CsCd₂ in No. 129 by DFT-r2SCAN => density ρ 4.94 g cm⁻³, ΔE vs. competing phases 14 meV/atom, cohesion energy 1.02 eV atom⁻¹, electronic DOS g(EF) 0.35 per eV per atom
Na₃Al(PO₄)₂ in No. 15 by DFT-r2SCAN => density ρ 3.17 g cm⁻³, ΔE vs. competing phases -12 meV/atom, cohesion energy 5.21 eV atom⁻¹
Sc4Rh7Ge6 in Im-3m by DFT-r2SCAN => density ρ 8.28 g cm⁻³, ΔE vs. competing phases -62 meV/atom, cohesion energy 5.54 eV atom⁻¹, electronic DOS g(EF) 0.44 per eV per atom; vs experiment: density 8.269 g/cm³ (U4Re7Si6 type, 293 K)
Li₂Pd₂O₃ in No. 71 by DFT-r2SCAN => density ρ 5.95 g cm⁻³, ΔE vs. competing phases 114 meV/atom, cohesion energy 3.98 eV atom⁻¹
BaScO(BO₃) in No. 174 by DFT-r2SCAN => density ρ 4.41 g cm⁻³, cohesion energy 6.62 eV atom⁻¹
SrCu2As2 in I4/mmm by DFT-r2SCAN => density ρ 6.38 g cm⁻³, ΔE vs. competing phases 10 meV/atom, electronic DOS g(EF) 0.34 per eV per atom
Ba5Zr3Ti2O15 in R-3m by DFT-r2SCAN => density ρ 6.17 g cm⁻³, ΔE vs. competing phases 2 meV/atom, cohesion energy 6.69 eV atom⁻¹
Sc4Zr4Pt7Cu in P-43m by DFT-r2SCAN => density ρ 11.31 g cm⁻³, ΔE vs. competing phases 111 meV/atom, cohesion energy 6.19 eV atom⁻¹, electronic DOS g(EF) 0.74 per eV per atom